| Crystal | Case | Functional | Remark | Energy relative to the bulk β (C2/m) phase and free H2O at 0 K [meV per cation] |
|---|---|---|---|---|
| free-standing (010) nanosheet of β-Ga$_{2}$O$_{3}$ (C2/m) containing 10 layers of cations | indexed on a 12.2 × 3.0 × 5.8 Å cell, with 2 H2O taken up on each face per 69 Å² cell | LDA on r²SCAN+rVV10 geometries | not checked against measurements | 136.4 |